{"compound": "atomic H adsorbed on Mo(110) precovered with 2.3 PhEt per nm²", "system": "1.75 nm² cell, PhEt: ethylbenzene", "method": "rev-vdW-DF2", "remark": "this method missed its lab check on clean surfaces", "formation energy (against H2(g)) [eV]": -0.68}
{"compound": "nitrogen vacancy (V_N) in the vicinity of the Si3N4/Si(111) interface", "system": "3.6 Å into the amorphous Si3N4 from interface 2, at a site bonded to 3 Si, Fermi level at the VBM of Si, against N2 molecules", "method": "DFT-HSE06", "remark": "one site in one model; not converged with the cell's size; not checked against measurements", "formation energy (charge -1) [eV]": 3.72}
{"compound": "SiCl2F adsorbed on the Si-terminated (112) surface of tetragonal MoSi2", "method": "optB88-vdW//rev-vdW-DF2", "remark": "the same calculation in rev-vdW-DF2 missed its lab check", "formation energy (against HF(g), SiH4(g), HCl(g) and H2(g)) [eV]": -4.03}
{"compound": "F occupying the oxygen site in amorphous 1:2:1 In-Ga-Zn oxide", "system": "mean over sites, Fermi level at the conduction band minimum, against ½F2 and ½O2", "method": "DFT-HSE06", "remark": "a learned potential made the glass; not checked against measurements; some of its traps are shallow in r2SCAN, and may ionise in a larger cell", "formation energy (charge -1) [eV]": 0.30}